{"formula": "3C-SiC", "sg": "#216", "case": "As substitutional on C, in the q = +1 charge state", "xc": "PBEsol (partly with r2SCAN force constants) + T-matrix", "remark": "not checked against measurements; the defect's scattering is probably a little low; a charged defect's resonance can depend on the cell's size", "lowest resonant phonon-scattering frequency, sharp or broad, from the scattering phase shifts [THz]": 5.1}
{"formula": "BN", "sg": "F-43m", "case": "interstitial P, charge +3", "xc": "HSE06 (partly with r2SCAN force constants) + T-matrix", "remark": "not checked against measurements; the defect's scattering is probably a little low; a charged defect's resonance can depend on the cell's size; from a small supercell, whose images affect the defect strongly", "lowest resonant phonon-scattering frequency, sharp or broad, from the scattering phase shifts [THz]": 9.6}
{"formula": "α-Ga2O3", "sg": "R-3c", "case": "Ta on Ga's site, charge +2", "xc": "HSE06 (partly with r2SCAN force constants) + T-matrix", "remark": "not checked against measurements; the defect's scattering is probably a little low; a charged defect's resonance can depend on the cell's size", "lowest resonant phonon-scattering frequency, sharp or broad, from the scattering phase shifts [THz]": 2.9}
{"formula": "wurtzite GaN", "case": "interstitial Fe, q = +3, 5 unpaired spins", "xc": "r2SCAN + T-matrix", "remark": "not checked against measurements; the defect's scattering is probably a little low; a charged defect's resonance can depend on the cell's size; leaves out scattering by the defect's spin or reorientation", "lowest resonant phonon-scattering frequency, sharp or broad, from the scattering phase shifts [THz]": 3.0}